We ran PBE+D3(BJ) on rhombohedral TiGePTe$_{2}$ (space group No. 160) (remark: without LO-TO splitting) and found that its ω$_{max}$(Γ) is 291 cm-1. When monoclinic MnRuP$_{2}$ (space group No. 11) is calculated with GGA-PBEsol (remark: without LO-TO splitting), the ω$_{max}$(Γ) is 456 cm-1. We ran PET-OMat-S (machine-learned potential) on monoclinic ordered RuGe$_{0.5}$Si$_{0.5}$ (space group No. 4) (remark: without LO-TO splitting) and found that its ω$_{max}$(Γ) is 409 cm-1. When cubic W$_{4}$GaS$_{8}$ (space group No. 216) is calculated with PET-OMat-S (machine-learned potential) (remark: without LO-TO splitting), the ω$_{max}$(Γ) is 428 cm-1. We ran GGA-PBEsol on orthorhombic TiTaAl$_{2}$ (space group No. 47) (remark: without LO-TO splitting) and found that its ω$_{max}$(Γ) is 320 cm-1. We ran GGA-PBEsol on orthorhombic TaW$_{6}$ (space group No. 69) (remark: without LO-TO splitting) and found that its ω$_{max}$(Γ) is 218 cm-1. When orthorhombic CoNiAl$_{2}$ (space group No. 25) is calculated with PET-OMat-S (machine-learned potential) (remark: without LO-TO splitting), the ω$_{max}$(Γ) is 363 cm-1. When HfTiCu2Ge2 (space group I4mm) is calculated with PET-OMat-S (machine-learned potential) (remark: without LO-TO splitting), the ω$_{max}$(Γ) is 256 cm-1. When hexagonal CoAg (space group No. 187) is calculated with GGA-PBEsol (remark: without LO-TO splitting), the ω$_{max}$(Γ) is 229 cm-1. When monoclinic ordered As$_{2}$S$_{1.5}$Se$_{1.5}$ (space group No. 8) is calculated with PET-OMat-S+D3(BJ) (machine-learned potential) (remark: without LO-TO splitting), the ω$_{max}$(Γ) is 329 cm-1. We ran r²SCAN on hexagonal ordered Mg$_{1.5}$Zn$_{0.5}$In (space group No. 189) (remark: without LO-TO splitting) and found that its ω$_{max}$(Γ) is 239 cm-1. When rhombohedral ordered HgSe$_{0.4}$Te$_{0.6}$ (space group No. 160) is calculated with Stillinger-Weber (force field) (remark: without LO-TO splitting), the ω$_{max}$(Γ) is 205 cm-1. We ran GGA-PBEsol on orthorhombic ordered AlP$_{0.2}$As$_{0.8}$ (space group No. 44) (remark: without LO-TO splitting) and found that its ω$_{max}$(Γ) is 420 cm-1. We ran GGA-PBE on LiGaS2 (space group I-42d) (remark: without LO-TO splitting) and found that its ω$_{max}$(Γ) is 367 cm-1. We ran MACE-MPA-0 (machine-learned potential) on HfCoNiSi2 (space group C2/m) (remark: without LO-TO splitting) and found that its ω$_{max}$(Γ) is 478 cm-1. When tetragonal VTaC$_{2}$ (space group No. 123) is calculated with PET-OMAD-S (machine-learned potential) (remark: without LO-TO splitting), the ω$_{max}$(Γ) is 694 cm-1. We ran PET-OMAD-S (machine-learned potential) on orthorhombic In$_{3}$P$_{2}$As (space group No. 44) (remark: without LO-TO splitting) and found that its ω$_{max}$(Γ) is 324 cm-1. We ran PET-OMat-S (machine-learned potential) on orthorhombic PdNi (space group No. 59) (remark: without LO-TO splitting) and found that its ω$_{max}$(Γ) is 234 cm-1. When tetragonal LaSi$_{2}$TaO$_{8}$ (space group No. 119) is calculated with GGA-PBE (remark: without LO-TO splitting), the ω$_{max}$(Γ) is 1008 cm-1. When Sb₂SSeTe (space group Pm) is calculated with PBE+D3(BJ) (remark: without LO-TO splitting), the ω$_{max}$(Γ) is 248 cm-1. We ran GGA-PBE on monoclinic HfTa$_{2}$Mo$_{2}$C$_{5}$ (space group No. 12) (remark: without LO-TO splitting) and found that its ω$_{max}$(Γ) is 688 cm-1. When monoclinic PdNiSi$_{2}$ (space group No. 11) is calculated with GGA-PBEsol (remark: without LO-TO splitting), the ω$_{max}$(Γ) is 395 cm-1. When monoclinic SnPtS$_{4}$ (space group No. 10) is calculated with SevenNet-l3i5+D3(BJ) (machine-learned potential) (remark: without LO-TO splitting), the ω$_{max}$(Γ) is 316 cm-1. We ran PET-MAD-S 1.6 (machine-learned potential) on PbPd2As2 (space group P4/nmm) (remark: without LO-TO splitting) and found that its ω$_{max}$(Γ) is 196 cm-1. We ran GGA-PBEsol on Heusler Co$_{2}$NiGe (space group No. 225) (remark: without LO-TO splitting) and found that its ω$_{max}$(Γ) is 271 cm-1. When rhombohedral CoCuSi$_{4}$ (space group No. 166) is calculated with MACE-MPA-0 (machine-learned potential) (remark: without LO-TO splitting), the ω$_{max}$(Γ) is 298 cm-1. We ran GGA-PBE on rhombohedral ordered In$_{0.4}$Ga$_{0.2}$Al$_{0.4}$As (space group No. 160) (remark: without LO-TO splitting) and found that its ω$_{max}$(Γ) is 355 cm-1. We ran GGA-PBEsol on orthorhombic HfTiN (space group No. 65) (remark: without LO-TO splitting) and found that its ω$_{max}$(Γ) is 617 cm-1. When hexagonal ordered ScTa$_{0.5}$Nb$_{0.5}$N$_{2}$ (space group No. 187) is calculated with GGA-PBE (remark: without LO-TO splitting), the ω$_{max}$(Γ) is 675 cm-1. When monoclinic TiSiN$_{2}$O (space group No. 9) is calculated with SevenNet-l3i5 (machine-learned potential) (remark: without LO-TO splitting), the ω$_{max}$(Γ) is 932 cm-1. When tetragonal ordered CdS$_{0.6}$Te$_{0.4}$ (space group No. 119) is calculated with PET-OMat-S (machine-learned potential) (remark: without LO-TO splitting), the ω$_{max}$(Γ) is 252 cm-1. When trigonal WAlN$_{2}$ (space group No. 156) is calculated with SevenNet-0 (machine-learned potential) (remark: without LO-TO splitting), the ω$_{max}$(Γ) is 731 cm-1.